crystal	system	theory	remark	result
free-standing (111) slab of polar orthorhombic (Pca21) Hf0.5Zr0.5O2 with 5 cation layers	c is the polar axis, cation planes alternate between Hf and Zr, in-plane strain +3% (biaxial), nothing adsorbed	r2SCAN+rVV10	not checked against measurements; the k-mesh can miss a band edge	ionisation energy (polarization's positive face) 6.41 eV; ionisation energy (polarization's negative face) 6.94 eV; electron affinity (polarization's positive face) 2.67 eV; electron affinity (polarization's negative face) 3.20 eV; theoretical band gap (counting any surface states) 3.75 eV
5-cation-layer free-standing (111) slab of cubic P-43m ZrO2	at -6% biaxial strain, bare, held to its symmetry	r2SCAN+rVV10	the same calculation in HSE06 missed its lab check; keeps its phase only while its symmetry is held; the k-mesh can miss a band edge	ionisation energy (from the bulk band edge, polarization's positive face) 7.60 eV; ionisation energy (from the bulk band edge, polarization's negative face) 7.78 eV